| compound | case | method | remark | core-level C 1s binding energy (from the vacuum level of the adsorbate-free surface, calibrated to one measured line) [eV] |
|---|---|---|---|---|
| silanol-terminated SiO₂ (α-cristobalite, (101) face) with 4.9 single ≡Si–OH sites per nm² | C atom (in C3H9O3Si; bonded to 3 H and O) of the adsorbed product of the step O-SiMe3* + O3 → O-SiMe2(OOOMe)* (earlier: SiMe3(NMe2) binds at O-H and loses NMe2 as HNMe2), coverage 0.61 per nm² | HSE06 ΔSCF on r2SCAN+rVV10 geometries | its lab check passed, but had no case like this; the product may have lower forms | 292.58 |